Calculated properties

When a tetragonal PbClF(001)/cubic Cu2O(110) stack is calculated with r²SCAN+rVV10 with HSE06 band edges, the valence offset (film less substrate) is -3.55 eV and the conduction offset (film less substrate) is -1.22 eV.

We ran r²SCAN+rVV10 with HSE06 band edges on a cubic Y3Al5O12(110)/cubic BaZrO3(110) stack and found that its valence offset (film less substrate) is -0.460 eV and its conduction offset (film less substrate) is 1.11 eV.